Calculated properties

crystal; system; method; remark; result
F⁻-mediated aqueous Si–N bond hydrolysis in the Si(NHSiH3)3-NH2 cluster model of SiN_x; 3 further explicit waters, etchant at 1 mol/L, associative path; ωB97M-V/C-PCM//B3LYP-D4; this method missed its lab check; "Gibbs free energy of the reactant complex relative to the separated reactants at 25 °C 32.4 kJ mol⁻¹; Gibbs free energy of the first transition state (Si-O bond formation) relative to the separated reactants at 25 °C 109.1 kJ mol⁻¹; G_rel of the intermediate (adduct, 25 °C, separated reactants as reference) 14.3 kJ mol⁻¹; product-complex free energy at 25 °C, referenced to the free reactants -23.7 kJ mol⁻¹"
the aqueous cleavage of the Ge-H bond of GeH(GeH3)2-H (a cluster model of germanium) by acid hydrolysis with H3O⁺; 3 further explicit waters, etchant at 1 mol/L, direct path with no adduct; ωB97M-V/SMD//B3LYP-D4; this method missed its lab check; "Gibbs free energy of the reactant complex relative to the separated reactants at 25 °C 32.2 kJ mol⁻¹; Gibbs free energy of activation for Ge–O bond formation, Ge–H bond cleavage and 2 H transfers at 25 °C relative to the separated reactants 140.5 kJ mol⁻¹; product-complex free energy at 25 °C, referenced to the free reactants 27.5 kJ mol⁻¹"
Cl2-induced Ge–Ge bond oxidation in a GeH2(GeH3)-GeH3 cluster modeling elemental Ge under aqueous conditions; 3 further explicit waters, etchant at 1 mol/L, one-step oxidation; ωB97M-V/SMD//B3LYP-D4; this method missed its lab check; "Gibbs free energy of the reactant complex relative to the separated reactants at 25 °C 29.4 kJ mol⁻¹; Gibbs energy of the transition state relative to the separated reactants (2 Ge-Cl bonds form, Ge-Ge breaks and Cl-Cl breaks, 25 °C) 103.6 kJ/mol; product-complex free energy at 25 °C, referenced to the free reactants -268.9 kJ mol⁻¹"
Si-N bond-breaking reaction in wet etching of silicon nitride by aqueous F⁻ (cluster model Si(OH)3-NHSiH3); 3 further explicit waters, etchant at 1 mol/L, associative path; r2SCAN-D4/SMD//B3LYP-D4; this method missed its lab check; "Gibbs free energy of the reactant complex relative to the separated reactants at 25 °C 3.3 kJ mol⁻¹; Gibbs free energy of the first transition state (Si-F bond formation) relative to the separated reactants at 25 °C 36.4 kJ mol⁻¹; Gibbs free energy at 25 °C of adduct intermediate Int1 referenced to the infinitely separated reactants 24.1 kJ mol⁻¹; Gibbs free energy change from the isolated reactants to the second transition state (hydrogen transfer) at 25 °C 48.3 kJ mol⁻¹; G(INT2, adduct) − G(separated reactants) at 25 °C 46.4 kJ mol⁻¹; Gibbs energy of the third reaction intermediate (adduct) minus the summed Gibbs energies of the individual reactants at 25 °C 33.2 kJ mol⁻¹"
aqueous reaction of the OH⁻ ion with Sn(OH)3–OSi(OH)3 (a molecular model of tin silicate) to cleave the Sn–O linkage; 3 further explicit waters, etchant at 1 mol/L, hydrolysis; ωB97M-V/SMD//B3LYP-D4; "this method missed its lab check; includes the metal's uptake of water; the metal may hold too few waters; forms with a further bridge, which can be much lower, were left out"; "Gibbs free energy of the reactant complex relative to the separated reactants at 25 °C -103.1 kJ mol⁻¹; product-complex free energy at 25 °C, referenced to the free reactants -81.7 kJ mol⁻¹"
wet-chemical Si-Si bond oxidation by aqueous peracetic acid in a Si(SiH3)3-SiH3 cluster representing silicon; 3 further explicit waters, etchant at 1 mol/L, one-step oxidation; ωB97M-V/C-PCM//B3LYP-D4; this method missed its lab check; "Gibbs free energy of the reactant complex relative to the separated reactants at 25 °C 33.6 kJ mol⁻¹; Gibbs energy of the transition state relative to the separated reactants (2 Si-O bonds form, Si-Si breaks, O-O breaks and 3 H transfers, 25 °C) 127.4 kJ/mol; product-complex free energy at 25 °C, referenced to the free reactants -437.2 kJ mol⁻¹"
the aqueous oxidation of the Si-Si bond of SiH2(OH)-SiH(SiH3)2 (a cluster model of silicon) by HO2⁻; 3 further explicit waters, etchant at 1 mol/L, multistep oxidation; PBE0-D3(BJ)/SMD//B3LYP-D4; this method missed its lab check; "Gibbs free energy of the reactant complex relative to the separated reactants at 25 °C -15.4 kJ mol⁻¹; Gibbs free energy of the first transition state (Si-O bond formation) relative to the separated reactants at 25 °C 23.4 kJ mol⁻¹; G_rel of the intermediate (adduct, 25 °C, separated reactants as reference) 1.7 kJ mol⁻¹; Gibbs free energy change from the separate reactants to transition state 2 (Si–O bond formation, Si–Si and O–O bond rupture, H transfer) at 25 °C 2.2 kJ mol⁻¹; product-complex free energy at 25 °C, referenced to the free reactants -500.3 kJ mol⁻¹"
the aqueous cleavage of the Si-O bond of Si(OH)F2-OSiH3 (a cluster model of SiO2) by HF2⁻; no further explicit waters, etchant at 1 mol/L, associative path; r2SCAN-D4/SMD//B3LYP-D4; "this method missed its lab check; with so few waters the separated reactants lie too high, so the etchant seems too reactive"; "Gibbs free energy of the reactant complex relative to the separated reactants at 25 °C -10.9 kJ mol⁻¹; Gibbs free energy of the first transition state (Si-F bond formation) relative to the separated reactants at 25 °C 1.5 kJ mol⁻¹; G_rel of the intermediate (adduct, 25 °C, separated reactants as reference) -25.2 kJ mol⁻¹; ΔG_TS2 (Si-O breaking + H transfer, T = 25 °C, relative to the free reactants) 15.3 kJ mol⁻¹; product-complex free energy at 25 °C, referenced to the free reactants -40.7 kJ mol⁻¹"
aqueous-phase scission of the silicon–oxygen bond in Si(OH)3-OSi(OH)3 (a molecular model for SiO2) by H3PO4; 3 further explicit waters, etchant at 1 mol/L, associative path; PBE0-D3(BJ)/SMD//B3LYP-D4; this method missed its lab check; "Gibbs free energy of the reactant complex relative to the separated reactants at 25 °C 1.3 kJ mol⁻¹; Gibbs free energy at 25 °C of adduct intermediate Int1 referenced to the infinitely separated reactants 53.4 kJ mol⁻¹; G(INT2, adduct) − G(separated reactants) at 25 °C 72.1 kJ mol⁻¹; product-complex free energy at 25 °C, referenced to the free reactants 11.5 kJ mol⁻¹"
the aqueous cleavage of the Si-N bond of Si(NHSiH3)(OSiH3)(OH)-NHSiH3 (a cluster model of silicon oxynitride) by H3PO4; 3 further explicit waters, etchant at 1 mol/L, associative path; r2SCAN-D4/SMD//B3LYP-D4; this method missed its lab check; "Gibbs free energy of the reactant complex relative to the separated reactants at 25 °C 22.1 kJ mol⁻¹; Gibbs free energy of the first transition state (Si-O bond formation) relative to the separated reactants at 25 °C 43.6 kJ mol⁻¹; G_rel of the intermediate (adduct, 25 °C, separated reactants as reference) 2.9 kJ mol⁻¹; Gibbs free energy of TS2 (Si–N bond cleavage) relative to the separated reactants at 25 °C 17.2 kJ mol⁻¹; product-complex free energy at 25 °C, referenced to the free reactants -33.9 kJ mol⁻¹"
aqueous oxidation of the Si-Si bond of Si(OH)-Si under the dimer of a nine-atom cage cut from Si(100) and capped with H (a cluster model of silicon) by HO2⁻; 3 further explicit waters, etchant at 1 mol/L, multistep oxidation; r2SCAN-D4/SMD//B3LYP-D4; this method missed its lab check; "Gibbs free energy of the reactant complex relative to the separated reactants at 25 °C -24.0 kJ mol⁻¹; Gibbs free energy of the first transition state (Si-O bond formation) relative to the separated reactants at 25 °C 10.4 kJ mol⁻¹; G_rel of the intermediate (adduct, 25 °C, separated reactants as reference) -10.8 kJ mol⁻¹; Gibbs free energy change from the separate reactants to transition state 2 (Si–O bond formation, Si–Si and O–O bond rupture, H transfer) at 25 °C -20.5 kJ mol⁻¹; product-complex free energy at 25 °C, referenced to the free reactants -511.4 kJ mol⁻¹"
aqueous cleavage of the Si-N bond of SiH2(NH2)-NHSiH3 (a cluster model of hydrogen-rich nitride or polysilazane) by F⁻; 3 further explicit waters, etchant at 1 mol/L, associative path; r2SCAN-D4/SMD//B3LYP-D4; this method missed its lab check; "Gibbs free energy of the reactant complex relative to the separated reactants at 25 °C 19.0 kJ mol⁻¹; Gibbs free energy of the first transition state (Si-F bond formation) relative to the separated reactants at 25 °C 42.4 kJ mol⁻¹; Gibbs free energy at 25 °C of adduct intermediate Int1 referenced to the infinitely separated reactants 25.6 kJ mol⁻¹; Gibbs free energy change from the isolated reactants to the second transition state (hydrogen transfer) at 25 °C 34.3 kJ mol⁻¹; G(INT2, adduct) − G(separated reactants) at 25 °C 20.2 kJ mol⁻¹; Gibbs energy ΔG of transition state 3 (silicon–oxygen bond formation) at 25 °C with respect to the reactants at infinite separation 59.1 kJ mol⁻¹"
attack of H2SO4(aq) that breaks the Si–N bond of Si(NH2)3-NH2 (a cluster representing silicon nitride); 3 further explicit waters, etchant at 1 mol/L, its parts already together, associative path; ωB97M-V/SMD//B3LYP-D4; this method missed its lab check; "Gibbs free energy of the reactant complex relative to the separated reactants at 25 °C -46.7 kJ mol⁻¹; Gibbs free energy of the first transition state (Si-O bond formation) relative to the separated reactants at 25 °C -35.8 kJ mol⁻¹; G_rel of the intermediate (adduct, 25 °C, separated reactants as reference) -105.0 kJ mol⁻¹; Gibbs free energy of TS2 (Si–N bond cleavage) relative to the separated reactants at 25 °C -62.5 kJ mol⁻¹; product-complex free energy at 25 °C, referenced to the free reactants -146.9 kJ mol⁻¹"
wet-chemical step in which aqueous OH⁻ breaks the Si-F bond on post-halogen-etch silicon (modeled as the cluster Si(SiH3)3-F); 1 further explicit water, etchant at 1 mol/L, associative path; r2SCAN-D4/SMD//B3LYP-D4; "this method missed its lab check; with so few waters the separated reactants lie too high, so the etchant seems too reactive"; "Gibbs free energy of the reactant complex relative to the separated reactants at 25 °C 24.7 kJ mol⁻¹; G_rel of the intermediate (adduct, 25 °C, separated reactants as reference) -37.1 kJ mol⁻¹; Gibbs free energy of TS2 (Si–F bond cleavage) relative to the separated reactants at 25 °C -35.3 kJ mol⁻¹; product-complex free energy at 25 °C, referenced to the free reactants -56.5 kJ mol⁻¹"
B-O bond-breaking step in the etching of borosilicate glass by aqueous HF + H3O⁺ (cluster model BF2-OSi(OH)3); 3 further explicit waters, etchant at 1 mol/L, its parts already together, associative path; PBE0-D3(BJ)/SMD//B3LYP-D4; this method missed its lab check; "Gibbs free energy of the reactant complex relative to the separated reactants at 25 °C 18.5 kJ mol⁻¹; Gibbs free energy difference ΔG at 25 °C of transition state 1 (B-F formation accompanied by H transfer) with respect to the sum of the isolated reactants 26.2 kJ mol⁻¹; Gibbs free energy at 25 °C of adduct intermediate Int1 referenced to the infinitely separated reactants -24.2 kJ mol⁻¹; Gibbs free energy change from the isolated reactants to the second transition state (hydrogen transfer) at 25 °C -17.9 kJ mol⁻¹; G(INT2, adduct) − G(separated reactants) at 25 °C -18.5 kJ mol⁻¹; product-complex free energy at 25 °C, referenced to the free reactants -23.1 kJ mol⁻¹"
the aqueous cleavage of the Si-N bond of Si(NHSiH3)3-NH2 (a cluster model of silicon nitride) by H2PO4⁻; 3 further explicit waters, etchant at 1 mol/L, associative path; ωB97M-V/SMD//B3LYP-D4; this method missed its lab check; "Gibbs free energy of the reactant complex relative to the separated reactants at 25 °C 17.0 kJ mol⁻¹; Gibbs free energy of the first transition state (Si-O bond formation) relative to the separated reactants at 25 °C 36.9 kJ mol⁻¹; G_rel of the intermediate (adduct, 25 °C, separated reactants as reference) -10.2 kJ mol⁻¹; Gibbs free energy of TS2 (Si–N bond cleavage) relative to the separated reactants at 25 °C -8.2 kJ mol⁻¹; product-complex free energy at 25 °C, referenced to the free reactants -52.8 kJ mol⁻¹"
aqueous SiH(SiH3)2–Br + F⁻ reaction (Si–Br scission, cluster model of Si after halogen etching); 3 further explicit waters, etchant at 1 mol/L, associative path; ωB97M-V/SMD//B3LYP-D4; this method missed its lab check; "Gibbs free energy of the reactant complex relative to the separated reactants at 25 °C 29.6 kJ mol⁻¹; G_rel of the intermediate (adduct, 25 °C, separated reactants as reference) -44.1 kJ mol⁻¹; product-complex free energy at 25 °C, referenced to the free reactants -51.3 kJ mol⁻¹"
the aqueous cleavage of the Ti-N bond of Ti(OH)3-NH2 (a cluster model of the oxidised surface of a nitride of Ti) by HCl; 3 further explicit waters, etchant at 1 mol/L, its parts already together, a path on which the metal first binds the new group; ωB97M-V/SMD//B3LYP-D4; "this method missed its lab check; includes the metal's uptake of water; the metal may hold too few waters"; "Gibbs free energy of the reactant complex relative to the separated reactants at 25 °C -57.6 kJ mol⁻¹; Gibbs free energy of the first transition state (Ti-Cl bond formation) relative to the separated reactants at 25 °C 58.8 kJ mol⁻¹; free-energy difference at 25 °C (first intermediate, with the bond intact and a non-water entering group attached to the metal, minus separated reactants) 40.4 kJ mol⁻¹; Gibbs energy ΔG at 25 °C of transition state 2 (2 hydrogen transfers) referenced to infinitely separated reactants 53.1 kJ mol⁻¹; Gibbs energy of the 2nd intermediate with respect to the infinitely separated reactants at 25 °C (bond retained, new group other than water coordinated to the metal) -49.8 kJ mol⁻¹; G_rel of the 3rd TS (Ti-N bond-breaking step, T = 25 °C, zero at isolated reactants) -13.4 kJ mol⁻¹"
the aqueous cleavage of the In-O bond of In(OH)F(H2O)-OIn(OH)2(H2O) (a cluster model of In2O3) by HF with H3O⁺; 3 further explicit waters, etchant at 1 mol/L, its parts already together, a path on which the metal first binds the new group; ωB97M-V/C-PCM//B3LYP-D4; "this method missed its lab check; includes the metal's uptake of water; the metal may hold too few waters; forms with a further bridge, which can be much lower, were left out"; "Gibbs free energy of the reactant complex relative to the separated reactants at 25 °C -108.8 kJ mol⁻¹; Gibbs free energy of the first transition state (In-F bond formation) relative to the separated reactants at 25 °C -104.9 kJ mol⁻¹; Gibbs energy with respect to the infinitely separated reactants of the intermediate with the bond intact and a new group other than water coordinated to the metal at 25 °C -152.4 kJ mol⁻¹; Gibbs free energy of TS2 (In–O bond cleavage) relative to the separated reactants at 25 °C -109.1 kJ mol⁻¹; product-complex free energy at 25 °C, referenced to the free reactants -113.7 kJ mol⁻¹"
neutral aqueous hydrolysis of SiH(GeH3)F–GeH3 (a cluster mimicking SiGe) at the Si–Ge bond; 3 further explicit waters, in pure water, associative path; PBE0-D3(BJ)/SMD//B3LYP-D4; this method missed its lab check; "Gibbs free energy of the reactant complex relative to the separated reactants at 25 °C 23.7 kJ mol⁻¹; Gibbs free energy at 25 °C of adduct intermediate Int1 referenced to the infinitely separated reactants 64.9 kJ mol⁻¹; Gibbs free energy of TS2 (Si–Ge bond cleavage) relative to the separated reactants at 25 °C 72.9 kJ mol⁻¹; relative free energy of the bond-cleaved second intermediate bearing a new group on its center (25 °C, sum of isolated reactants set to zero) 65.3 kJ mol⁻¹; product-complex free energy at 25 °C, referenced to the free reactants -58.3 kJ mol⁻¹"
aqueous cleavage of the Si-Sb bond of SiH2(OH)-SbH2 (a cluster model of antimony-doped silicon) by water; 3 further explicit waters, in pure water, direct path with no adduct; LC-ωPBE-D3(BJ)/SMD//B3LYP-D4; this method missed its lab check; "Gibbs free energy of the reactant complex relative to the separated reactants at 25 °C 13.8 kJ mol⁻¹; TS1 Gibbs energy at 25 °C referenced to the separated reactants (silicon–oxygen bond formation, silicon–antimony bond cleavage and hydrogen transfer) 66.2 kJ mol⁻¹; Gibbs free energy of the intermediate (bond cleaved, new group on the central atom) relative to the separated reactants at 25 °C 46.5 kJ mol⁻¹; Gibbs free energy change from the isolated reactants to the second transition state (hydrogen transfer) at 25 °C 45.9 kJ mol⁻¹; product-complex free energy at 25 °C, referenced to the free reactants -58.4 kJ mol⁻¹"
the aqueous cleavage of the Zn-O bond of Zn(OH)(H2O)2-OZn(OH)(H2O)2 (a cluster model of an oxide of In, Ga, Zn or Sn, such as IGZO or ITO) by water; 3 further explicit waters, in pure water, hydrolysis; r2SCAN-D4/SMD//B3LYP-D4; "this method missed its lab check; includes the metal's uptake of water; the metal may hold too few waters; forms with a further bridge, which can be much lower, were left out"; "Gibbs free energy of the reactant complex relative to the separated reactants at 25 °C -20.5 kJ mol⁻¹; G(TS) − ΣG(isolated reactants) for Zn–O bond cleavage at 25 °C 15.4 kJ mol⁻¹; product-complex free energy at 25 °C, referenced to the free reactants -8.9 kJ mol⁻¹"
aqueous oxidation of the Si-C bond of Si(OH)3-CH3 (a cluster model of a low-k organosilicate) by HO2⁻; 3 further explicit waters, etchant at 1 mol/L, multistep oxidation; r2SCAN-D4/SMD//B3LYP-D4; this method missed its lab check; "Gibbs free energy of the reactant complex relative to the separated reactants at 25 °C -14.4 kJ mol⁻¹; Gibbs free energy of the first transition state (Si-O bond formation) relative to the separated reactants at 25 °C 30.2 kJ mol⁻¹; G_rel of the intermediate (adduct, 25 °C, separated reactants as reference) 25.7 kJ mol⁻¹; Gibbs energy of the second transition state relative to the separated reactants (C-O forms, Si-C breaks, O-O breaks and H transfer, 25 °C) 60.5 kJ/mol; product-complex free energy at 25 °C, referenced to the free reactants -333.3 kJ mol⁻¹"
the aqueous cleavage of the Si-Cl bond of SiCl3-Cl by water; 3 further explicit waters, in pure water, associative path; PBE0-D3(BJ)/SMD//B3LYP-D4; this method missed its lab check; "Gibbs free energy of the reactant complex relative to the separated reactants at 25 °C 26.5 kJ mol⁻¹; Gibbs free energy of the first transition state (Si-O bond formation) relative to the separated reactants at 25 °C 52.0 kJ mol⁻¹; Gibbs free energy at 25 °C of adduct intermediate Int1 referenced to the infinitely separated reactants 17.7 kJ mol⁻¹; Gibbs free energy change from the isolated reactants to the second transition state (hydrogen transfer) at 25 °C 19.0 kJ mol⁻¹; G(INT2, adduct) − G(separated reactants) at 25 °C 0.5 kJ mol⁻¹; G_rel of the 3rd TS (Si-Cl bond-breaking step, T = 25 °C, zero at isolated reactants) 3.9 kJ mol⁻¹"
H2PO4⁻-mediated Si–N bond breaking in the Si(NH2)3-NH2 cluster model of silicon nitride in water; 3 further explicit waters, etchant at 1 mol/L, associative path; ωB97M-V/C-PCM//B3LYP-D4; this method missed its lab check; "Gibbs free energy of the reactant complex relative to the separated reactants at 25 °C 16.8 kJ mol⁻¹; Gibbs free energy of the first transition state (Si-O bond formation) relative to the separated reactants at 25 °C 47.0 kJ mol⁻¹; Gibbs free energy at 25 °C of adduct intermediate Int1 referenced to the infinitely separated reactants -3.7 kJ mol⁻¹; G(INT2, adduct) − G(separated reactants) at 25 °C -9.6 kJ mol⁻¹; Gibbs free energy of TS2 (Si–N bond cleavage) relative to the separated reactants at 25 °C -7.5 kJ mol⁻¹; product-complex free energy at 25 °C, referenced to the free reactants -66.6 kJ mol⁻¹"
H3O⁺-assisted hydrolysis of Si(OH)3–OSi(OH)3 (a cluster mimicking SiO2) at the Si–O bond in water; no further explicit waters, etchant at 1 mol/L, associative path; r2SCAN-D4/SMD//B3LYP-D4; "this method missed its lab check; with so few waters the separated reactants lie too high, so the etchant seems too reactive"; "Gibbs free energy of the reactant complex relative to the separated reactants at 25 °C -23.1 kJ mol⁻¹; Gibbs free energy of the first transition state (Si-O bond formation) relative to the separated reactants at 25 °C 72.8 kJ mol⁻¹; G_rel of the intermediate (adduct, 25 °C, separated reactants as reference) 50.4 kJ mol⁻¹; Gibbs free energy of TS2 (Si–O bond cleavage) relative to the separated reactants at 25 °C 59.6 kJ mol⁻¹; product-complex free energy at 25 °C, referenced to the free reactants 21.1 kJ mol⁻¹"
aqueous-phase breaking of the Si-Cl bond of SiCl2(OH)-Cl by the F⁻ ion; 3 further explicit waters, etchant at 1 mol/L, associative path; LC-ωPBE-D3(BJ)/SMD//B3LYP-D4; this method missed its lab check; "Gibbs free energy of the reactant complex relative to the separated reactants at 25 °C 10.5 kJ mol⁻¹; Gibbs free energy of the first transition state (Si-F bond formation) relative to the separated reactants at 25 °C 42.5 kJ mol⁻¹; G_rel of the intermediate (adduct, 25 °C, separated reactants as reference) -20.6 kJ mol⁻¹; Gibbs free energy of TS2 (Si–Cl bond cleavage) relative to the separated reactants at 25 °C -17.1 kJ mol⁻¹; product-complex free energy at 25 °C, referenced to the free reactants -47.2 kJ mol⁻¹"
H3O⁺-assisted hydrolysis of Si(OSiH3)(OH)F–OSiH3 (a cluster mimicking SiO2) at the Si–O bond in water; 3 further explicit waters, etchant at 1 mol/L, associative path; ωB97M-V/SMD//B3LYP-D4; "this method missed its lab check; probably too high, as the hydronium must stay beside the bond"; "Gibbs free energy of the reactant complex relative to the separated reactants at 25 °C 39.2 kJ mol⁻¹; Gibbs free energy of the first transition state (Si-O bond formation) relative to the separated reactants at 25 °C 65.3 kJ mol⁻¹; Gibbs free energy at 25 °C of adduct intermediate Int1 referenced to the infinitely separated reactants 64.6 kJ mol⁻¹; Gibbs energy ΔG at 25 °C of transition state 2 (2 hydrogen transfers) referenced to infinitely separated reactants 83.0 kJ mol⁻¹; G(INT2, adduct) − G(separated reactants) at 25 °C 78.5 kJ mol⁻¹; G_rel of the 3rd TS (Si-O bond-breaking step, T = 25 °C, zero at isolated reactants) 78.9 kJ mol⁻¹"
the aqueous cleavage of the Si-O bond of Si(OH)F2-OH by HF; 3 further explicit waters, etchant at 1 mol/L, associative path; r2SCAN-D4/SMD//B3LYP-D4; this method missed its lab check; "Gibbs free energy of the reactant complex relative to the separated reactants at 25 °C 8.1 kJ mol⁻¹; Gibbs free energy difference ΔG at 25 °C of transition state 1 (Si-F formation accompanied by H transfer) with respect to the sum of the isolated reactants 25.7 kJ mol⁻¹; Gibbs free energy at 25 °C of adduct intermediate Int1 referenced to the infinitely separated reactants 3.8 kJ mol⁻¹; Gibbs free energy change from the isolated reactants to the second transition state (hydrogen transfer) at 25 °C 4.4 kJ mol⁻¹; G(INT2, adduct) − G(separated reactants) at 25 °C 5.1 kJ mol⁻¹; product-complex free energy at 25 °C, referenced to the free reactants -0.7 kJ mol⁻¹"
breaking of the Ge-Sn bond in a cluster model of GeSn, GeH3-SnH3, on reaction with F⁻ in the aqueous phase; 3 further explicit waters, etchant at 1 mol/L, direct path with no adduct; ωB97M-V/C-PCM//B3LYP-D4; this method missed its lab check; "Gibbs free energy of the reactant complex relative to the separated reactants at 25 °C 44.8 kJ mol⁻¹; Gibbs energy of the first transition state relative to the separated reactants (Ge-F forms, Ge-O forms and Ge-Sn breaks, 25 °C) 105.3 kJ/mol; Gibbs free energy of the intermediate (bond cleaved, new group on the central atom) relative to the separated reactants at 25 °C 87.6 kJ mol⁻¹; Gibbs free energy change from the isolated reactants to the second transition state (hydrogen transfer) at 25 °C 131.4 kJ mol⁻¹; product-complex free energy at 25 °C, referenced to the free reactants 78.3 kJ mol⁻¹"
attack of H3PO4(aq) that breaks the Si–N bond of Si(NHSiH3)2(NH2)-NH2 (a cluster representing silicon nitride); 3 further explicit waters, etchant at 1 mol/L, associative path; ωB97M-V/SMD//B3LYP-D4; this method missed its lab check; "Gibbs free energy of the reactant complex relative to the separated reactants at 25 °C -1.1 kJ mol⁻¹; Gibbs free energy difference ΔG at 25 °C of transition state 1 (Si-O formation accompanied by H transfer) with respect to the sum of the isolated reactants 17.2 kJ mol⁻¹; G_rel of the intermediate (adduct, 25 °C, separated reactants as reference) -46.4 kJ mol⁻¹; Gibbs free energy of TS2 (Si–N bond cleavage) relative to the separated reactants at 25 °C -33.9 kJ mol⁻¹; product-complex free energy at 25 °C, referenced to the free reactants -110.5 kJ mol⁻¹"
rupture of the Si–O bond of the HSQ model compound SiH3–OSiH3 by the OH⁻ anion in aqueous media; 3 further explicit waters, etchant at 1 mol/L, associative path; r2SCAN-D4/SMD//B3LYP-D4; this method missed its lab check; "Gibbs free energy of the reactant complex relative to the separated reactants at 25 °C 35.9 kJ mol⁻¹; G_rel of the intermediate (adduct, 25 °C, separated reactants as reference) 6.6 kJ mol⁻¹; Gibbs free energy of TS2 (Si–O bond cleavage) relative to the separated reactants at 25 °C 18.1 kJ mol⁻¹; product-complex free energy at 25 °C, referenced to the free reactants -13.7 kJ mol⁻¹"